Calculated properties

Q: What does RPBE give for the (20-1) surface of AgZn4 [P21/m] (remark: on (20−1), next to Zn)?
A: The barrier to splitting gaseous CO2 in RPBE is 1.642 eV, the transition-state energy for splitting CO2 in RPBE is 1.64 eV and the energy of CO2's fragments side by side in RPBE is 1.49 eV.

Task: estimate the RPBE result for a fcc cobalt(1 1 1) slab (remark: on (111)).
Answer: barrier to splitting gaseous CO2 in RPBE 0.931 eV, transition-state energy for splitting CO2 in RPBE 0.93 eV and energy of CO2's fragments side by side in RPBE -0.06 eV

Q: What does RPBE give for a tetragonal Ta5Ge3(2 1 3) slab [I4/mcm, No. 140] (remark: on (213))?
A: The barrier to splitting gaseous CO2 in RPBE is 0.00 eV.

Task: estimate the RPBE result for the (100) surface of CuGeAsTe [Pmn21] (remark: on (100), C next to Ge, O to As).
Answer: barrier to splitting gaseous CO2 in RPBE 2.02 eV, transition-state energy for splitting CO2 in RPBE 2.02 eV and energy of CO2's fragments side by side in RPBE 2.01 eV

Q: What does RPBE give for a cubic BiPdS(1 0 0) slab [P213, No. 198] (remark: on (100), C next to Pd, O to S)?
A: The barrier to splitting gaseous CO2 in RPBE is 2.451 eV, the energy of CO2's fragments side by side in RPBE is 2.22 eV and the transition-state energy for splitting CO2 in RPBE is 2.45 eV.

Q: What does RPBE give for the (001) surface of CaNiN [P42/mmc] (remark: on (001), C next to N and Ni, O to Ca and Ni)?
A: The barrier to splitting gaseous CO2 in RPBE is 0.469 eV, the barrier to splitting adsorbed CO2 in RPBE is 1.34 eV and the transition-state energy for splitting CO2 in RPBE is 0.47 eV.

Task: estimate the RPBE result for an orthorhombic YTh5(1 3 1) slab [Cmmm, No. 65] (remark: on (131), nearest to Y).
Answer: barrier to splitting gaseous CO2 in RPBE 0.038 eV

Q: What does RPBE give for the (1 0 3) face of tetragonal tantalum arsenide (TaAs) [I41md, No. 109] (remark: on the As side of (103), C next to As and Ta, O to Ta)?
A: The barrier to splitting gaseous CO2 in RPBE is 0.68 eV.

Task: estimate the RPBE result for a luzonite-type In0.75Ga0.25As(1 0 0) slab [P-43m, No. 215] (remark: on (100), C next to In, O to As and In).
Answer: barrier to splitting gaseous CO2 in RPBE 2.333 eV

Task: estimate the RPBE result for a tetragonal Dy5InGe2(0 0 1) slab [I4/mcm, No. 140] (remark: on (001), with the saddle 2.82 eV below the gas).
Answer: barrier to splitting gaseous CO2 in RPBE 0.00 eV

Task: estimate the RPBE result for the (0 0 1) face of orthorhombic barium digermanide (BaGe2) [Pnma, No. 62] (remark: on (001), C next to Ba, O to Ba and Ge).
Answer: barrier to splitting gaseous CO2 in RPBE 1.024 eV, barrier to splitting adsorbed CO2 in RPBE 1.56 eV, transition-state energy for splitting CO2 in RPBE 1.02 eV and energy of CO2's fragments side by side in RPBE 0.49 eV

Q: What does RPBE give for a tetragonal BaCu9Sn4(0 0 1) slab [I4/mcm, No. 140] (remark: on (001), C next to Cu, O to Ba and Cu)?
A: The barrier to splitting gaseous CO2 in RPBE is 1.056 eV, the barrier to splitting adsorbed CO2 in RPBE is 1.20 eV and the transition-state energy for splitting CO2 in RPBE is 1.06 eV.

Task: estimate the RPBE result for a cubic ordered In0.75Ga0.25Bi(1 1 0) slab [P-43m, No. 215] (remark: on the InGaBi2 side of (110), C next to Ga, O to Bi and Ga).
Answer: barrier to splitting gaseous CO2 in RPBE 1.801 eV and transition-state energy for splitting CO2 in RPBE 1.80 eV

Task: estimate the RPBE result for the (10-14) surface of NdZnGe [P63/mmc] (remark: on (10−14), with the saddle 0.70 eV below the gas).
Answer: barrier to splitting gaseous CO2 in RPBE 0.00 eV

Task: estimate the RPBE result for an orthorhombic Cd2SiAs4(0 0 1) slab [Pnma, No. 62] (remark: on (001), C next to Cd, O to As).
Answer: barrier to splitting gaseous CO2 in RPBE 2.228 eV and transition-state energy for splitting CO2 in RPBE 2.23 eV

Q: What does RPBE give for an orthorhombic Y2GaAs(0 1 0) slab [Cmcm, No. 63] (remark: on the Y side of (010), with the saddle 0.86 eV below the gas)?
A: The barrier to splitting gaseous CO2 in RPBE is 0.00 eV.

Task: estimate the RPBE result for the (110) surface of In2SbP [I-42d] (remark: on (110), C nearest to In, O to P).
Answer: barrier to splitting gaseous CO2 in RPBE 1.885 eV and energy of CO2's fragments side by side in RPBE 1.28 eV